compound  symmetry  method  result
Rb3Mg2Br7  Cmmm  r2SCAN+rVV10  density-of-states mass of conduction electrons 0.41 mₑ; Nc at 300 K 6.7e+18 cm^-3; gap to the next-higher conduction band 0.68 eV; mh 2.2 mₑ; hole DOS mass mdh 6.6 mₑ; effective density of states at the valence band edge at 300 K 4.2e+20 cm^-3
YPaN2Se  I4mm  DFT (r2SCAN)  density-of-states mass of conduction electrons 1.7 mₑ; Nc at 300 K 5.5e+19 cm^-3; gap to the next-higher conduction band 0.17 eV; mh 0.71 mₑ; hole DOS mass mdh 1.8 mₑ; effective density of states at the valence band edge at 300 K 6.2e+19 cm^-3
KNaPa2O6  R3  DFT (r2SCAN)  density-of-states mass of conduction electrons 8.6 mₑ; Nc at 300 K 6.3e+20 cm^-3; gap to the next-higher conduction band 0.08 eV; mh 1.8 mₑ; hole DOS mass mdh 2.4 mₑ; effective density of states at the valence band edge at 300 K 9.6e+19 cm^-3
CsCd2Cl5  Cmcm  r2SCAN+rVV10  density-of-states mass of conduction electrons 0.47 mₑ; Nc at 300 K 8.1e+18 cm^-3; gap to the next-higher conduction band 0.60 eV; mh 1.5 mₑ; hole DOS mass mdh 3.6 mₑ; effective density of states at the valence band edge at 300 K 1.7e+20 cm^-3
AgBi6O4(PO4)4  P-1  DFT (r2SCAN)  density-of-states mass of conduction electrons 6.2 mₑ; Nc at 300 K 3.9e+20 cm^-3; energy of the next same-spin conduction band above the lowest conduction band 3.08 eV; exchange splitting between the conduction band minima of the two spin channels 3.12 eV; mh 9.8 mₑ; hole DOS mass mdh 4.2 mₑ
RbTlPb2F6  Amm2  DFT (r2SCAN)  density-of-states mass of conduction electrons 0.76 mₑ; Nc at 300 K 1.7e+19 cm^-3; gap to the next-higher conduction band 0.49 eV; mh 1.1 mₑ; hole DOS mass mdh 1.1 mₑ; effective density of states at the valence band edge at 300 K 2.7e+19 cm^-3
SrGa2Se2S2  Cccm  r2SCAN+rVV10  density-of-states mass of conduction electrons 0.44 mₑ; Nc at 300 K 7.3e+18 cm^-3; gap to the next-higher conduction band 0.96 eV; mh 0.84 mₑ; hole DOS mass mdh 1.7 mₑ; effective density of states at the valence band edge at 300 K 5.8e+19 cm^-3
HgZnS2  Pmn21  DFT (r2SCAN)  density-of-states mass of conduction electrons 0.12 mₑ; Nc at 300 K 1e+18 cm^-3; gap to the next-higher conduction band 1.95 eV; mh 0.68 mₑ; hole DOS mass mdh 1.5 mₑ; effective density of states at the valence band edge at 300 K 4.8e+19 cm^-3
Tl6MgCl8  Fm-3m  r2SCAN+rVV10  density-of-states mass of conduction electrons 0.33 mₑ; Nc at 300 K 4.8e+18 cm^-3; gap to the next-higher conduction band 0.39 eV; mh 0.74 mₑ; hole DOS mass mdh 1.9 mₑ; effective density of states at the valence band edge at 300 K 6.5e+19 cm^-3
C12H8Br2N4Ni  Pnnm  r2SCAN+rVV10  density-of-states mass of conduction electrons 3.7 mₑ; Nc at 300 K 1.8e+20 cm^-3; energy of the next same-spin conduction band above the lowest conduction band 0.00 eV; exchange splitting between the conduction band minima of the two spin channels 0.02 eV; mh 1.3 mₑ; hole DOS mass mdh 2.8 mₑ
TlBa2AcF8  I-4m2  DFT (r2SCAN)  density-of-states mass of conduction electrons 5.5 mₑ; Nc at 300 K 3.2e+20 cm^-3; gap to the next-higher conduction band 0.60 eV; mh 4.4 mₑ; hole DOS mass mdh 7.0 mₑ; effective density of states at the valence band edge at 300 K 4.6e+20 cm^-3
In2PoSe2  I41md  r2SCAN+rVV10  density-of-states mass of conduction electrons 0.17 mₑ; Nc at 300 K 1.7e+18 cm^-3; gap to the next-higher conduction band 0.60 eV; mh 2.0 mₑ; hole DOS mass mdh 2.8 mₑ; effective density of states at the valence band edge at 300 K 1.2e+20 cm^-3
sodium zinc phosphate (NaZnPO4)  P21/c  DFT (r2SCAN)  density-of-states mass of conduction electrons 0.50 mₑ; Nc at 300 K 8.8e+18 cm^-3; gap to the next-higher conduction band 1.48 eV; mh 5.7 mₑ; hole DOS mass mdh 7.7 mₑ; effective density of states at the valence band edge at 300 K 5.3e+20 cm^-3
Na3CrH6  R-3  DFT (r2SCAN)  density-of-states mass of conduction electrons 1.4 mₑ; Nc at 300 K 4.3e+19 cm^-3; energy of the next same-spin conduction band above the lowest conduction band 0.66 eV; exchange splitting between the conduction band minima of the two spin channels 0.16 eV; mh 35 mₑ; hole DOS mass mdh 39 mₑ
CuIn5Te8  P-42m  r2SCAN+rVV10  density-of-states mass of conduction electrons 0.14 mₑ; Nc at 300 K 1.3e+18 cm^-3; gap to the next-higher conduction band 0.00 eV; mh 0.61 mₑ; hole DOS mass mdh 1.7 mₑ; effective density of states at the valence band edge at 300 K 5.5e+19 cm^-3
RbNaMnCl6  P312  r2SCAN+U+rVV10  density-of-states mass of conduction electrons 9.5 mₑ; Nc at 300 K 7.3e+20 cm^-3; energy of the next same-spin conduction band above the lowest conduction band 0.01 eV; exchange splitting between the conduction band minima of the two spin channels 1.73 eV; mh 27 mₑ; hole DOS mass mdh 24 mₑ